Crystal & Space group & Theory & Result \\
\hline
C$_{8}$H$_{6}$MoO$_{3}$ & No. 14 & r²SCAN+rVV10 & hole mass (along b) 9.4 m_e; hole mass (along [10−1]) 31 m_e; hole mass (along [101]) 48 m_e \\
C$_{14}$H$_{20}$O$_{3}$ & No. 2 & r²SCAN+rVV10 & hole mass (at 15° from [10−1]) 5.1 m_e; hole mass (at 19° from [101]) 8.7 m_e; hole mass (at 11° from b) 20 m_e \\
RaNi$_{2}$S$_{4}$ & No. 11 & r2SCAN & hole mass (at 6° from a) 2.4 m_e; hole mass (along b) 2.8 m_e; hole mass (at 6° from the normal to the ab plane) 5.0 m_e \\
Sr$_{2}$SnS$_{4}$ & No. 40 & r²SCAN+rVV10 & hole mass (along a) 1.7 m_e; hole mass (along b) 2.4 m_e; hole mass (along c) 2.7 m_e \\